Calculated properties

crystal & symmetry & system & method & remark & electron affinity [eV] & experimental value \\
\hline
SiS2 & - & ultrathin sheet & r2SCAN meta-GGA & - & 3.0 & - \\
Ga3Al2AsSb4 & #8 & (010) surface plane, thickness t = 4.3 Å & DFT (PBEsol) & - & 3.8 & - \\
wurtzite AlAs & P63mc & (11-20) surface, 12.1 Å film & MS2 & - & 3.8 & AlAs (F-43m): electron affinity = 3.5 eV (approximate value) \\
CsGaS2-mC16 & #15 & (001) surface plane, thickness t = 11.1 Å & PBE+D3(BJ) & - & 2.6 & - \\
AlGaO3 & R-3 & (0001) surface, 17.7 Å film & DFT-LDA & - & 3.3 & - \\
WMoS2O2 & - & ultrathin sheet & HSE06 hybrid DFT & - & 4.2 & - \\
AlH3 & R-3c & (11-20) surface, 6.7 Å film & AM05 & - & 4.2 & - \\
alpha-ZnCl2 & - & (110) surface plane, thickness t = 5.8 Å & HSE06@PBE & - & 2.6 & - \\
rutile TiO2 & P42/mnm & (100) surface, 13.9 Å film & WC & - & 5.4 & TiO2 (rutile, P42/mnm): electron affinity = 4 eV (single crystal, derived from Au barrier height, assuming effective mass 9 m0, Au Schottky barrier) \\
BN & - & C substituting for N in a sheet, 1 in 16 & DFT (PBE) & - & 4.8 & - \\
LiBeAs & #129 & (100) surface plane, thickness t = 14.9 Å & SCAN & - & 2.8 & - \\
O3-type NaCrS2 & R-3m & (11-20) surface, 8.8 Å film & r2SCAN+rVV10 & - & 4.1 & - \\
Ga4AlPAs4 & #44 & (100) surface plane, thickness t = 4.0 Å & PBEsol+D3 & doubtful: the k-points may have missed a band edge, or a crossing of bands & 3.5 & - \\
Pd3P2S8 & #164 & ultrathin sheet, 2L & PBE0@PBE & - & 4.1 & - \\
Ga2NP & #160 & (11-20) surface plane, thickness t = 3.5 Å & DFT (PBEsol) & - & 3.4 & - \\
GeSnSTe & R3m & (11-20) surface, 8.3 Å film & DFT-LDA & - & 4.2 & - \\